Simulation summary

adsorbate-free W(110) against non-crystalline Si3N4 with 4.3 NH2 and 4.3 NH per square nanometre, initial uptake of MoCl5 after the inhibitor trimethylamine (100 Pa; a full layer wherever it stays), precursor partial pressure 10 Pa | transition-state theory on rev-vdW-DF2//r2SCAN+rVV10 (no better than guessing on published processes) (remark: this method missed its lab check on sticking probabilities; first steps on ideal surfaces, not a film's selectivity; one patch of a glass that a learned potential made; the slab has a lower form; this approach missed its lab check on selectivity; uptake on Si3N4 may be too high; uptake on W(110) is rough) | log10 of the uptake rate ratio of W(110) to Si3N4 at 250 °C: 0.0 | log10 of the uptake rate ratio of W(110) to Si3N4 at 400 °C: 0.5